First-principles data

formula, system, theory, remark, result
"amorphous SiBCN (hydrogen content 8 at.%, cell composition Si28B24N54C8H10)", "reaction Si-N + H2 → Si-H + H-N of one molecule with one Si-N bond, at one 1.86 Å bond picked for a low transition state, with the attacked Si bonded to 3 N and 1 C, and the leaving N to 3 Si at angles of 107° and 119° to the bond, in the product", r2SCAN+rVV10, the glass is a bond-switching model, QTAIM charge of the attacked Si center 2.90 e; leaving N Bader charge -1.94 e; partial charge (Bader) on the attacking H of the molecule -0.67 e; partial charge (Bader) on the transferred H 0.42 e
organosilicate glass (SiCOH) with two methyl groups to three Si (modelled as Si27C18O45H54), "reaction Si-O + HCl → Si-Cl + H-O of one molecule with one Si-O bond, at one 1.62 Å bond picked as typical, with the attacked Si bonded to 4 O, and the leaving O to 2 Si at an angle of 145° to the bond, with the molecule beside it, before it reacts", r2SCAN+rVV10, the glass is a bond-switching model, QTAIM charge of the attacked Si center 3.27 e; leaving O Bader charge -1.64 e; Bader charge on the Cl atom of the molecule -0.37 e; partial charge (Bader) on the transferred H 0.36 e
hydrogenated amorphous silicon carbonitride (SiCN:H) with 39% H (modelled as Si36N22C28H54), "reaction Si-N + HBr → Si-Br + H-N of one molecule with one Si-N bond, at one 1.77 Å bond picked as typical, with the attacked Si bonded to 3 N and 1 C, and the leaving N to 3 Si at angles of 118° and 122° to the bond, before the molecule comes", r2SCAN+rVV10, the glass is a bond-switching model, QTAIM charge of the attacked Si center 3.03 e; leaving N Bader charge -2.31 e
amorphous organosilicate dielectric (SiCOH) averaging 0.33 methyl groups per silicon atom (simulated as Si30C10O55H30), "reaction Si-CH3 + H2O → Si-OH + CH4 of one molecule with one Si-CH3 bond, prior to cleavage of a single 1.83 Å Si–C bond chosen for a low-lying transition state, molecule next to it, target Si bearing 3 O and 1 C, departing C bearing 3 H and 1 Si at 110°, 111° and 112° to that bond", r2SCAN+rVV10, the glass is a bond-switching model, QTAIM charge of the attacked Si center 3.14 e; leaving C Bader charge -0.73 e; Bader charge on the O atom of the molecule -1.29 e; partial charge (Bader) on the transferred H 0.65 e
"amorphous SiOCN (hydrogen content 11 at.%, cell composition Si40O40N18C10H14)", "reaction Si-O + H2 → Si-H + H-O of one molecule with one Si-O bond, pre-reactive complex for attack on Si with 3 O and 1 C neighbours, at one 1.67 Å bond chosen for a low-lying transition state, the departing O joined to 2 Si at 158° to the bond", r2SCAN+rVV10, the glass is a bond-switching model, QTAIM charge of the attacked Si center 3.13 e; leaving O Bader charge -1.64 e; partial charge (Bader) on the attacking H of the molecule -0.03 e; partial charge (Bader) on the transferred H 0.03 e
Si32P4O74 supercell representing PSG with Si/P = 8, "reaction Si-O + H2O → Si-OH + H-O of one molecule with one Si-O bond, at a representative 1.6 Å Si–O bond, attacked Si coordinated by 4 O, leaving O by 2 Si, Si–O–Si angle 161°, before adsorption of the molecule", r2SCAN+rVV10, the glass is a bond-switching model, QTAIM charge of the attacked Si center 3.27 e; leaving O Bader charge -1.63 e
amorphous SiO_x (x = 1.5) in a supercell of composition Si44O66, "reaction Si-Si + HF → Si-F + H-Si of one molecule with one Si-Si bond, at one 2.32 Å bond picked as typical, with the attacked Si bonded to 3 O and 1 Si, and the leaving Si to 2 O and 2 Si at angles of 97°, 109° and 130° to the bond, with the molecule beside it, before it reacts", r2SCAN+rVV10, the glass is a bond-switching model, QTAIM charge of the attacked Si center 2.48 e; leaving Si Bader charge 1.55 e; Bader charge on the F atom of the molecule -0.82 e; partial charge (Bader) on the transferred H 0.74 e
non-crystalline SiO2, "reaction Si-O + HBr → Si-Br + H-O of one molecule with one Si-O bond, encounter complex before reaction at one typical 1.62 Å bond, first shell of attacked Si: 4 O, of departing O: 2 Si, angle at O 128°", r2SCAN+rVV10, a learned potential made the glass, QTAIM charge of the attacked Si center 3.27 e; leaving O Bader charge -1.61 e; Bader charge on the Br atom of the molecule -0.22 e; partial charge (Bader) on the transferred H 0.22 e